Computed values

1. CsNaZn3O4 [Cm]: r2SCAN magnetic moment 0.00 μB per atom
2. Cs2As3 [Fmmm]: r2SCAN magnetic moment 0.00 μB per atom
3. CuNbO3 [C2/m]: r2SCANh magnetic moment 0.00 μB per atom
4. MnCo5Ga2 [P4/mmm]: r2SCAN magnetic moment 1.28 μB per atom